low-density a-InGaZnO$_{4}$ (ρ = 5.53 g/cm³), O atom (bonded to 2 In and 2 Zn; 3.62 Å from the defect) at an O vacancy holding one H (charge -1; as H on metal; the missing O was bonded to 1 Ga and 2 Zn; nearest metals Ga at 1.6 Å, Zn at 2.4 Å, Zn at 2.8 Å, Zn at 3.3 Å and Ga at 3.3 Å)
functional: r2SCAN
remark: not checked against measurements; a learned potential made the glass; metals trap two of the electrons, and in HSE06 such forms are almost never as stable as charge +1; without the cell's charged background, about 0.2 eV higher per unit of positive charge; with the core hole its sign may differ
initial-state O 1s binding-energy shift (relative to its element's mean in the defect-free film): 0.05 eV
initial-state O 1s binding-energy shift (relative to the same atom without the defect): 0.14 eV